Calculated properties

At the HSE06+D3 level, a sheet of In5GaTeSe5 (space group No. 8) (2 ML) shows a calculated energy gap of 1.74 eV. According to r²SCAN, BaSrRh6Zn4 (space group P6/mmm) has a θD from the mean sound velocity of 309.3 K.